Computed values

formula, space group, case, method, DOS within ~0.4 eV of E_F [states/eV per atom]
Nb2WMoS8, Pmm2, +1% biaxial strain in the (010) plane, LDA, 0.381